| formula | symmetry | measured | functional | result |
|---|---|---|---|---|
| Mn3K2S4 | C222, #21 | Mn3K2S4 (orthorhombic): density = 2.83 g/cm³ (single crystal, X-ray) | PBE | D_calc 3.02 g/cm³; E_coh 3.79 eV/atom |
| PdAg2Cl5 | P-1, #2 | - | r2SCAN | D_calc 4.22 g/cm³; energy above the lowest-energy combination of other phases 15 meV atom⁻¹; E_coh 2.67 eV/atom |
| Cr2Mo2Si2N7 | P-3m1 | - | r2SCAN | D_calc 5.79 g/cm³; E_coh 5.61 eV/atom; DOS(EF) 0.17 per eV per atom |
| Mo7Rb3S14F3 | P-6, #174 | - | r²SCAN+rVV10 | D_calc 4.16 g/cm³; energy above the lowest-energy combination of other phases 86 meV atom⁻¹; E_coh 4.68 eV/atom |
| Fe9Y2Si8 | R-3m, #166 | - | r2SCAN | D_calc 5.95 g/cm³; E_coh 5.01 eV/atom; DOS(EF) 0.49 per eV per atom |
| ReNbSi | Pnma, #62 | - | PBE | D_calc 11.04 g/cm³; energy above the lowest-energy combination of other phases 86 meV atom⁻¹; E_coh 6.89 eV/atom; DOS(EF) 0.70 per eV per atom |
| HfTlCsO3 | Cmcm, #63 | - | r2SCAN | D_calc 7.05 g/cm³; energy above the lowest-energy combination of other phases 29 meV atom⁻¹; E_coh 5.38 eV/atom |
| PbZn4Li5 | C2, #5 | - | r2SCAN | D_calc 5.36 g/cm³; energy above the lowest-energy combination of other phases 14 meV atom⁻¹; E_coh 1.91 eV/atom; DOS(EF) 0.25 per eV per atom |
| Cr7Se9Cl3 | P1 | - | r2SCAN | D_calc 4.78 g/cm³; E_coh 3.64 eV/atom |
| B2O3 | Fdd2, #43 | B2O3 (amorphous, vitreous): density = 1.844 g/cm³ (298 K); B2O3 (phase not stated): cohesive energy = 3145.7 kJ/mol, or 6.5206 eV per atom (298 K, standard enthalpy of atomisation) | r2SCAN | D_calc 2.15 g/cm³; energy above the lowest-energy combination of other phases 36 meV atom⁻¹; E_coh 6.69 eV/atom |
| IrPbCa2O6 | R3, #146 | - | r2SCAN | D_calc 7.07 g/cm³; energy above the lowest-energy combination of other phases 40 meV atom⁻¹; E_coh 5.04 eV/atom |
| K3As7 | P-3 | - | PBE | D_calc 2.93 g/cm³; E_coh 2.70 eV/atom |